Calculated properties

r2SCAN + transition-state theory predicts that interstitial H in amorphous In-Al-Zn oxide (In:Al:Zn = 3:1:2) (154-atom sample no. 5) (remark: a learned potential made the glass; the activation energy is too high, to judge by measurements on In-Ga-Zn oxides) has an Arrhenius activation energy of the defect diffusivity (q = +1, 100–400 °C) of 1.20 eV and a log₁₀(D₀ / cm² s⁻¹) for charge state +1, 100–400 °C of -1.9. r2SCAN on HSE06 geometries gives the chlorine-fluorine pair (Cl_{O}–Fᵢ) in monoclinic ZrO₂ (charge -1, spin 1/2, on the O site with 3 Zr at a mean 2.09 Å, about C1 symmetry, nucleus: F with 3 Zr at 2.14 to 2.56 Å and 1 O at 2.29 Å, part of the defect, 3.37 Å from the atom with the most spin) (remark: in a test radical the isotropic part was over 25% off the all-electron value) a ¹⁹F isotropic hyperfine interaction A_iso of 18.2 MHz and an axial component b of the fluorine-19 hyperfine interaction (A∥ = a_iso + 2b) of 5.89 MHz. rev-vdW-DF2 with spin-orbit coupling predicts that PtSSe/HfS₂ heterobilayer (top/bottom) in AbC/BaC stacking, upper layer S-Pt-Se bottom to top (stacking notation starts at the bottom, capitals mark anions, common in-plane lattice imposed on the layers) (remark: not checked against measurements) has a calculated bandgap energy of 0.66 eV. rev-vdW-DF2 predicts that H₂* on CsCl-structured RuSi(110), Ru/Si-terminated, precovered with 8.2 Cl nm⁻² (0.97 nm² surface supercell) (remark: this method missed its lab check on clean surfaces; the layer rearranges into a higher form than its reference, and a lower one may exist; the layer has a lower arrangement that the search missed; the search may have missed a lower arrangement of the layer) has an adsorption energy, with more negative values meaning stronger binding of -0.23 eV and an adsorption energy difference from the bare surface (positive if weaker) of 0.12 eV. a mean-field microkinetic model on RPBE//rev-vdW-DF2 (worse than guessing on published processes) predicts that plasma-free ALD of Co from cobaltocene and (CH₃)₃CNH₂ on Co(0001) (doses: 10 Pa for 2 s then 100 Pa for 10 s, with 5 s purges) (remark: this model missed its lab check; the model has no sink for the precursor's carbon, so any that stays limits growth; saturation is unsure, as dense layers rebuild the surface; no growth of Co; that may be false, as this functional puts deposition too far uphill) has a net Co loading per cycle at T = 100 °C of 0.00 atoms/nm², a net Co loading per cycle at T = 200 °C of 0.00 atoms/nm², a net Co loading per cycle at T = 300 °C of 0.00 atoms/nm² and a net Co loading per cycle at T = 400 °C of 0.00 atoms/nm². r2SCAN with HSE06 band edges gives a substitutional iridium impurity at the indium site (Ir_{In}) in ordered In₀.₂₅Al₀.₇₅P (P-43m, cubic) (ordered alloy) a zero-phonon line energy E_ZPL for capture of an electron by the defect with charge +1 of 1.34 eV, a Franck–Condon shift for electron capture at charge +1 of 0.22 eV, a ⟨ħω⟩ (e⁻ capture, initial q = +1) of 38 meV, a S (Huang–Rhys, lower bound) for e⁻ capture at q = +1 of 5.8, a classical NMP barrier (e⁻ capture, initial charge state +1) of 1.44 eV and a FWHM at 300 K of the luminescence from electron capture by a centre of charge +1 of 0.27 eV. RPBE//rev-vdW-DF2 gives the reaction AlH(CH3)2* → AlH(CH3)* + CH3* on Al-terminated Al3Ta(110) precovered with 17.9 Ta per nm² (1.4 nm² cell) (remark: it may split as it lands; the barrier may be too high, as the path starts above the reactants' lowest state; further bonds break past the saddle) a barrier height from the adsorbed reactant to the transition state of 0.22 eV. HSE06 on r2SCAN geometries predicts that a Ga atom (neighbours O at 1.84, 1.86, 1.87 and 1.87 Å; nearest metal Ga at 2.89 Å; 6.69 Å from the defect) at an O vacancy holding one H (charge 0; as H on metal; the missing O was bonded to 3 Ga; nearest metals Ga at 2.0 Å, Ga at 2.1 Å, Ga at 2.1 Å, Ga at 3.0 Å and Ga at 3.2 Å) in am-Ga₂O₃ (remark: not checked against measurements; a learned potential made the glass; this method's Ga and In couplings were 30 to 70% too small in two measured radicals; the isotropic part lacks core polarization; this form is never the stable one in HSE06) has a ⁶⁹Ga isotropic HFC constant of 58.7 MHz, a gallium-69 principal hyperfine value of least magnitude of 56.3 MHz, a ⁶⁹Ga HFC tensor principal value of intermediate magnitude of 56.5 MHz and a largest-magnitude principal component of the gallium-69 hyperfine interaction of 63.2 MHz. PBEsol ΔSCF on r2SCAN+rVV10 geometries gives a surface Al atom (bonded to F and 4 O, and to Cl of the adsorbate; 1.9 Å below the adsorbate-free surface's top heavy atom) beside intact adsorbed SiHCl3 on F/a-Al₂O₃ at 7.2 F atoms nm⁻² (θ = 0.90 nm⁻²) (remark: its lab check passed, but had no case like this; one small patch, and a learned potential made the glass; the surface is metastable, as it has a lower form; its calibration, in a metal, may not carry over; at best metastable, as a reacted form is lower) an Al 2p3/2 core ionization energy (relative to the vacuum level of the surface with no adsorbate, calibrated using one experimental peak) of 81.58 eV. hybrid DFT (HSE06) predicts that the magnesium-vacancy pair (Mg_{Si}–V_{O}) in α-quartz SiO₂ (M_tot = 0 μ_B at q = +2, M_tot = 1 μ_B at q = +1, metastable state at q = +1) (remark: it has rearranged away from the named sites; a lower electronic state was found; an unsure charge correction; one vibration describes it poorly; such values missed their lab check) has a dimensionless Huang–Rhys coupling constant S for the defect relaxing in charge state +2 from its charge +1 geometry of 71, an effective harmonic phonon energy of the q = +2 potential energy curve in the +2/+1 configuration coordinate diagram of 42 meV, a dimensionless Huang–Rhys coupling constant S for the defect relaxing in charge state +1 from its charge +2 geometry of 200 and an effective harmonic phonon energy of the q = +1 potential energy curve in the +2/+1 configuration coordinate diagram of 22 meV. HISS gives an O vacancy near the interface of amorphous ZrO2 on amorphous Al2O3 (0.6 Å into the amorphous ZrO2 from interface 1, total charge +2, reaction: H in the O vacancy + H on a nearby anion → the vacancy + H2) (remark: one path at one site in one model; the vacancy has moved by the end; the reactants have a lower arrangement; the products have a lower arrangement; not checked against measurements) an energy of reaction (final minus initial state) of -1.06 eV. DFT (r2SCAN) gives a Si dangling bond (backed by one Ge, one O and one Si) with added Cl near the interface of SiO2 on Si0.5Ge0.5(001) strained to Si (0.7 Å from interface 2 on the Si₀.₅Ge₀.₅ side) (remark: one site in one model; shallow levels aren't counted; a lower structure may be missing) a defect charge q stable over the whole Si₀.₅Ge₀.₅ bandgap of 0.00 e.